Calculated properties

amorphous InGaZnO4 with a low mass density of 5.53 g cm⁻³, In atom (bonded to 6 O; 3.75 Å from the defect) at an O vacancy holding one H (charge -1; as H on metal; the missing O was bonded to 2 In and 1 Zn; nearest metals Zn at 1.7 Å, In at 1.7 Å, In at 2.3 Å, Zn at 3.2 Å and In at 3.3 Å)
functional: LAK on r²SCAN geometries
remark: such values missed their lab check, which had only other elements; a learned potential made the glass; metals trap two of the electrons, and in HSE06 such forms are almost never as stable as charge +1
quadrupole coupling C_Q of ¹¹⁵In: 221 MHz

amorphous SiO2 surface bearing 4.1 OH per square nanometre, etch step (*O)SiF3 + HF(g) → *OH + SiF4(g) (HF breaking the last Si-O back bond; once the site has reacted with 2 HF), Si site with initial d(Si–F) = 1.56, 1.57, 1.57 Å and d(Si–O) = 1.60 Å, 1.45 nm² supercell
functional: ωB97M-V//r²SCAN+rVV10
remark: not checked against measurements; one patch of a glass that a learned potential made; one site of one small amorphous model; the surface is metastable, as it has a lower form
adsorption energy before reaction (negative if bound): -0.45 eV
reaction energy (from the separated reactants to the separated products): 0.04 eV
reaction energy (from the separated reactants to the separated products, at the best site found): -0.16 eV
reaction energy (from the separated reactants to the adsorbed products, before desorption): -0.34 eV

180° ferroelectric domain wall parallel to (010) in the polar orthorhombic (Pca2_1) phase of HfO2, tetragonal displacement pattern conserved, polar layers translated by 1/2 unit cell, (ε_a, ε_b) = (0%, +3%) perpendicular to P
functional: HSE06 on r²SCAN+rVV10 geometries
remark: not checked against measurements
wall energy: 299.3 mJ/m²
barrier for the whole wall to move one step (with oxygen staying in its cation tetrahedron): 3.7 mJ/m²

diamond cubic Si in Fd-3m, (O_i–O_i) defect complex, charge 0, Cs symmetry, local vibrational mode: the highest of 4, an asymmetric Si-O-Si stretch
functional: HSE06 at r²SCAN's lattice
harmonic wavenumber (64-site cell, one k-point): 1063 cm-1